DFT results

With rev-vdW-DF2, we obtain for the reaction NiCpN* → Ni(Cp)* + N* on Al-terminated Ni2Al3(10-11) a d(Ni–N) at the transition state for the bond being cleaved of 2.07 Å, a rigid-slab imaginary frequency at the first-order saddle point, given as a positive number of 99 cm⁻¹, a net adsorbate charge at the transition state from Bader analysis of -3.24 e and a ZPE correction to Ea,fwd of -0.01 eV.
With PBEsol, we obtain for the band of the Mo-O stretch of O bonded to Mo (mixed with the Si-O stretch of O bonded to Mo and Si; the lower in wavenumber of 2 such; one mode per cell) at the reacting site after the step O-MoOCl3* + H → O-MoOCl2* + HCl (earlier: MoOCl4 binds at O-H and loses Cl as HCl) on (101) surface of α-cristobalite SiO2 with 4.9 Q³ silanols/nm² (supercell cross-section 1.6 nm²) (remark: not checked against measurements; the product may have lower forms) an IR band intensity per simulation cell (electric field along the surface normal) of 370 km/mol.